Simulation summary

| formula | space group | system | theory | tensile surface stress averaged over directions [N/m] |
|---|---|---|---|---|
| Nb9WO25 | C2 | (100) surface, ending in O over Nb, O (out of NbO), half a plane of O, Nb (out of NbO), O, O and O | r2SCAN+U | 2.1 |
| tetragonal La2Pd3AuSn4 intermetallic | No. 115 | (112) face, top layer PdSn, then La2PdAuSn2 | r2SCAN | 1.1 |
| monoclinic titanium tantalum carbide (TiTa5C4) | No. 12 | (001) face, top layer half a layer of Ta, then Ta and C | r2SCAN | 1.6 |
| hexagonal Ba3InCl3F6 | No. 176 | (11-20) face, top layer Cl, then BaCl and BaF2 | r2SCAN | 0.4 |
| CrAl2 | Pnma | (001) surface, ending in Al over Cr | r2SCAN | 0.8 |
| orthorhombic gadolinium scandium sulfide (GdScS3) | No. 62 | (121) face, top layer S, then 2 S, S and S | r2SCAN | 0.8 |
| orthorhombic lithium calcium silicide (LiCa2Si3) | No. 58 | (010) face, top layer Li, then Ca | r2SCAN | 0.9 |
| monoclinic lead fluoride sulfate (Pb2(SO4)F2) | No. 15 | (001) face, top layer Pb, then O | r2SCAN | 0.2 |